crystal, space group, system, experimental value, functional, remark, result
HfZrCoAs, P21/m, "(001) surface, 14.0 Å film", -, HSE06, doubtful: it includes the strain energy of another functional's geometry, γ_surf 1.86 J/m²
HfSn2S6 (hafnium tin sulfide), No. 164, "As substituting for S (As_S) (site 1 of 3), 1 out of 24", -, BEEF-vdW, "doubtful: the moment doesn't fit the electron count, so bands are partly filled on this k-mesh", net spin magnetic moment per cell 0.778 μB; maximum atom-resolved spin moment 0.204 μB
La2Y3ScTe6 (lanthanum yttrium scandium telluride), No. 2, "neutral missing La atom (v_La), 36-atom host supercell, chemical potentials taken from the elemental phases", -, PBEsol, -, E_form 1.23 eV
Au6GeBi2, No. 164, "(0001) facet, film 17.4 angstroms in thickness", -, r2SCAN, -, density of states within about 0.2 eV of the Fermi energy 0.351 states/eV per atom
InRhF6, R-3, "Ir substituting for Rh, 1 in 4", -, WC, doubtful: it includes the strain energy of another functional's geometry, substitution energy 0.80 eV
Sr2N2Cl, C2/c, "neutral N vacancy, 30-atom cell, from the pure elements", -, r²SCAN+D3(BJ)-ATM, -, E_form 0.58 eV
La2Ag2O5 (lanthanum silver oxide), No. 12, -, -, r2SCAN, -, enthalpy of formation -2.11 eV/atom
LaScLu2S6 (lanthanum scandium lutetium sulfide), No. 31, -, -, PET-OMAD-S (machine-learned potential), -, enthalpy of formation -1.89 eV/atom
TaWSe3Te, Imm2, -, -, HSE03, -, density of states within about 0.4 eV of the Fermi energy 0.381 states/eV per atom
TiRh5, Cmmm, "(100) surface, 7.6 Å film", -, vdW-DF3-opt1, doubtful: it includes the strain energy of another functional's geometry, γ_surf 2.85 J/m²
InHf3Zr2N4 (indium hafnium zirconium nitride), No. 8, -, -, BEEF-vdW, -, density of states within about 0.4 eV of the Fermi energy 0.511 states/eV per atom; excess enthalpy over a mechanical mixture of C2/m InHf5N4 and C2/m InZr5N4 -7.065 meV per atom
TlInSe (thallium indium selenide), No. 12, "(1 0 0) facet, film 21.6 angstroms in thickness", -, r2SCAN, -, WF 3.40 eV
SrCuO6I, P312, -, -, HISS, -, electron effective mass m* 2.45 mₑ
InGa5Sb6 (indium gallium antimonide), No. 146, "neutral In-on-Ga antisite (In_Ga) (site 2 of 3), 24-atom host supercell, chemical potentials taken from the elemental phases", -, r2SCAN, -, E_form 0.12 eV
BeAg2I4 (beryllium silver iodide), No. 121, "(1 0 1) facet, film 5.6 angstroms in thickness", -, SCAN+rVV10, -, ionisation energy 6.21 eV
CuThAsO, No. 129, "(1 0 0) facet, film 3.9 angstroms in thickness", -, HSE06, -, electron affinity χ 3.50 eV
LaFe2AlO6 (lanthanum iron aluminum oxide), No. 44, "(1 0 0) facet, film 8.4 angstroms in thickness", -, r2SCAN, -, electron affinity χ 5.22 eV
alpha-quartz SiO2, -, -, "band gap 9.0 eV (quartz, approximate)", HSE06+SOC, -, calculated largest energy gap near the Fermi level 7.809 eV; calculated electronic gap between occupied and empty levels 7.809 eV
PaO2, Fm-3m, "(110) surface, 7.6 Å film", -, r2SCAN, -, γ_surf 1.48 J/m²
B6N5P, No. 25, "neutral missing B atom (v_B) (site 2 of 4), 48-atom host supercell, chemical potentials taken from the elemental phases", -, PBEsol, -, E_form 4.94 eV
ordered In0.4Al0.6Sb, No. 119, "(1 0 0) facet, film 8.9 angstroms in thickness", -, PBEsol, -, calculated minimum direct energy gap 0.898 eV
Co-Ag-Cu compound CoAg3Cu2, No. 12, "(1 0 0) facet, film 12.3 angstroms in thickness", -, vdW-DF-C09, -, WF 4.38 eV
Sc-Ir-Rh-Cu compound Sc6IrRh3Cu2, No. 8, -, -, SevenNet-0 (machine-learned potential), -, compression modulus 125 GPa
Au-Cu-Zn compound Au2CuZn4, No. 166, "(0001) facet, film 6.8 angstroms in thickness", -, HSEsol, doubtful, density of states within about 0.2 eV of the Fermi energy 0.217 states/eV per atom